crystal; system; functional; remark; result
amorphous multicomponent oxide with In, Ga and Zn cations in a mole ratio of 1:4:1; "Ga atom (with a share of the trapped electrons; neighbours O at 1.83, 1.88 and 1.94 Å; nearest metal Zn at 2.40 Å; 1.74 Å from the defect) at an O vacancy (charge 0; the missing O was bonded to 1 Ga and 2 Zn; nearest metals Zn at 1.5 Å, Ga at 1.7 Å, Zn at 1.9 Å, Ga at 3.2 Å and In at 3.6 Å)"; LAK on r²SCAN geometries; "such values missed their lab check; a learned potential made the glass; includes a lasting rearrangement of the glass"; "⁷¹Ga quadrupolar coupling constant C_Q -20.6 MHz; EFG asymmetry parameter η 0.88"
indium gallium oxide (amorphous, 1 In per 1 Ga); "Ga atom (neighbours O at 1.83, 1.87, 1.87 and 2.29 Å; H at 1.73 Å; nearest metal Ga at 3.09 Å; 1.73 Å from the defect) at an O vacancy holding two H (charge +2; as one H on metal and a hydroxyl; the missing O was bonded to 3 Ga; nearest metals Ga at 1.9 Å, Ga at 2.0 Å, Ga at 2.4 Å, In at 3.3 Å and Ga at 3.3 Å)"; HSE06 on r²SCAN geometries; "such values missed their lab check; a learned potential made the glass"; "⁷¹Ga quadrupolar coupling constant C_Q 10.0 MHz; EFG asymmetry parameter η 0.58"
gallium zinc oxide (amorphous, 5 Ga per 1 Zn); "Ga atom (bonded to 4 O; to 5 O without the defect; 1.69 Å from the defect) at an O vacancy with one H 4.0 Å away (charge +1; as H on metal; the missing O was bonded to 3 Ga; the metals nearest to the vacant site are Ga at 1.7 Å, Ga at 2.1 Å, Ga at 2.4 Å, Ga at 3.0 Å and Ga at 3.4 Å)"; HSE06 on r²SCAN geometries; "such values missed their lab check; a learned potential made the glass; includes a lasting rearrangement of the glass"; ⁷¹Ga quadrupolar coupling constant C_Q 17.9 MHz
gallium zinc oxide (amorphous, 1 Ga per 2 Zn); "Ga atom (bonded to 4 O; 3.72 Å from the defect) at an O vacancy holding two H (charge +2; as one H on metal and a hydroxyl; the missing O was bonded to 2 Ga and 1 Zn; nearest metals Ga at 1.9 Å, Ga at 1.9 Å, Ga at 2.9 Å, Zn at 3.0 Å and Zn at 3.3 Å)"; HSE06 on r²SCAN geometries; "such values missed their lab check; a learned potential made the glass"; ⁷¹Ga quadrupolar coupling constant C_Q 16.9 MHz
indium gallium oxide (amorphous, 2 In per 1 Ga); "Ga atom (bonded to 4 O; 3.57 Å from the defect) at interstitial H (charge -1; as H on metal; nearest metals In at 1.8 Å, In at 2.0 Å, Ga at 2.4 Å, Ga at 3.3 Å and Ga at 3.6 Å)"; r2SCAN; "such values missed their lab check; a learned potential made the glass; usually not the lowest form at this charge"; "⁷¹Ga quadrupolar coupling constant C_Q 23.6 MHz; EFG asymmetry parameter η 0.67"
gallium zinc oxide (amorphous, 1 Ga per 1 Zn); "Ga atom (bonded to 5 O; to 4 O without the defect; 3.56 Å from the defect) at interstitial H (charge -1; as H on metal; nearest metals Zn at 1.6 Å, Zn at 1.7 Å, Ga at 2.8 Å, Ga at 3.3 Å and Zn at 3.4 Å)"; LAK on r²SCAN geometries; "such values missed their lab check; a learned potential made the glass; usually not the lowest form at this charge; includes a lasting rearrangement of the glass"; ⁷¹Ga quadrupolar coupling constant C_Q -10.2 MHz
non-crystalline Ga₂O₃; "Ga atom (bonded to 4 O; 2.03 Å from the defect) at an O vacancy (charge +2; the missing O was bonded to 3 Ga; nearest metals Ga at 1.6 Å, Ga at 2.0 Å, Ga at 2.1 Å, Ga at 3.6 Å and Ga at 3.6 Å)"; LAK on r²SCAN geometries; "such values missed their lab check; a learned potential made the glass; includes a lasting rearrangement of the glass"; ⁷¹Ga quadrupolar coupling constant C_Q -17.2 MHz
amorphous multicomponent oxide with In, Ga and Zn cations in a mole ratio of 5:1:6; "Ga atom (bonded to 4 O; 2.79 Å from the defect) at interstitial H (charge -1; as a hydroxyl; nearest metals Zn at 2.6 Å, In at 2.7 Å, Ga at 2.8 Å, Zn at 2.8 Å and In at 2.8 Å)"; r2SCAN; "such values missed their lab check; a learned potential made the glass; it may ionize in a larger cell; metals trap two of the electrons, and in HSE06 such forms are almost never as stable as charge +1"; "⁷¹Ga quadrupolar coupling constant C_Q -5.7 MHz; EFG asymmetry parameter η 0.80"
amorphous InGaZnO4; "Ga atom (with a share of the trapped electrons; neighbours O at 1.85, 1.93 and 1.94 Å; nearest metal Zn at 2.40 Å; 1.7 Å from the defect) at an O vacancy holding one H (charge -1; as H on metal; the missing O was bonded to 1 In, 1 Ga and 1 Zn; nearest metals Ga at 1.7 Å, Zn at 1.7 Å, In at 2.4 Å, Ga at 2.6 Å and In at 2.9 Å)"; LAK on r²SCAN geometries; "such values missed their lab check; a learned potential made the glass; it may ionize in a larger cell; metals trap two of the electrons, and in HSE06 such forms are almost never as stable as charge +1"; "⁷¹Ga quadrupolar coupling constant C_Q -21.0 MHz; EFG asymmetry parameter η 0.82"
amorphous Ga-Zn oxide (Ga:Zn = 1:5); "Ga atom (bonded to 4 O; 3.76 Å from the defect) at an O vacancy (charge +2; the missing O was bonded to 1 Ga and 3 Zn; nearest metals Zn at 2.2 Å, Zn at 2.4 Å, Zn at 2.8 Å, Ga at 2.9 Å and Ga at 3.1 Å)"; LAK on r²SCAN geometries; "such values missed their lab check; a learned potential made the glass; includes a lasting rearrangement of the glass"; ⁷¹Ga quadrupolar coupling constant C_Q 18.6 MHz
indium gallium oxide (amorphous, 1 In per 2 Ga); "Ga atom (bonded to 4 O; 3.09 Å from the defect) at an O vacancy holding one H (charge -1; as H on metal; the missing O was bonded to 3 Ga; nearest metals Ga at 1.9 Å, Ga at 2.1 Å, Ga at 2.4 Å, Ga at 2.7 Å and Ga at 3.4 Å)"; LAK on r²SCAN geometries; "such values missed their lab check; a learned potential made the glass; it may ionize in a larger cell; metals trap two of the electrons, and in HSE06 such forms are almost never as stable as charge +1"; ⁷¹Ga quadrupolar coupling constant C_Q 21.2 MHz
amorphous multicomponent oxide with In, Ga and Zn cations in a mole ratio of 1:2:1; "Ga atom (bonded to 4 O; 3.82 Å from the defect) at interstitial H (charge -1; as a hydroxyl; nearest metals In at 2.7 Å, In at 2.9 Å, Ga at 3.1 Å, Ga at 3.2 Å and In at 3.2 Å)"; LAK on r²SCAN geometries; "such values missed their lab check; a learned potential made the glass; metals trap two of the electrons, and in HSE06 such forms are almost never as stable as charge +1; includes a lasting rearrangement of the glass"; ⁷¹Ga quadrupolar coupling constant C_Q 18.2 MHz
gallium zinc oxide (amorphous, 2 Ga per 1 Zn); "Ga atom (bonded to 5 O; to 4 O without the defect; 2.87 Å from the defect) at interstitial H (charge -1; as H on metal; nearest metals Zn at 1.6 Å, Ga at 1.9 Å, Ga at 2.9 Å, Ga at 2.9 Å and Ga at 3.0 Å)"; r2SCAN; "such values missed their lab check; a learned potential made the glass; usually not the lowest form at this charge"; "⁷¹Ga quadrupolar coupling constant C_Q 11.5 MHz; EFG asymmetry parameter η 0.81"
amorphous In-Ga oxide (In:Ga = 3:1); "Ga atom (bonded to 4 O; 3.72 Å from the defect) at an O vacancy (charge 0; the missing O was bonded to 3 In and 1 Ga; nearest metals Ga at 1.6 Å, In at 2.0 Å, In at 2.3 Å, In at 2.7 Å and Ga at 3.4 Å)"; HSE06 on r²SCAN geometries; "such values missed their lab check; a learned potential made the glass; it may ionize in a larger cell; the sign means little, as η is near 1"; ⁷¹Ga quadrupolar coupling constant C_Q -9.8 MHz
amorphous multicomponent oxide with In, Ga and Zn cations in a mole ratio of 4:1:1; "Ga atom (bonded to 4 O; 3.40 Å from the defect) at an O vacancy holding one H (charge -1; as H on metal; the missing O was bonded to 2 In, 1 Ga and 1 Zn; nearest metals In at 1.7 Å, Ga at 1.8 Å, Zn at 2.3 Å, In at 2.5 Å and Zn at 3.8 Å)"; r2SCAN; "such values missed their lab check; a learned potential made the glass; metals trap two of the electrons, and in HSE06 such forms are almost never as stable as charge +1"; "⁷¹Ga quadrupolar coupling constant C_Q 19.1 MHz; EFG asymmetry parameter η 0.67"
amorphous multicomponent oxide with In, Ga and Zn cations in a mole ratio of 1:1:2; "Ga atom (bonded to 4 O; 3.75 Å from the defect) at an O vacancy holding one H (charge +1; as H on metal; the missing O was bonded to 2 Ga and 1 Zn; nearest metals Ga at 1.7 Å, Zn at 2.1 Å, Ga at 2.4 Å, Zn at 3.5 Å and Zn at 3.6 Å)"; r2SCAN; "such values missed their lab check; a learned potential made the glass"; "⁷¹Ga quadrupolar coupling constant C_Q -9.5 MHz; EFG asymmetry parameter η 0.30"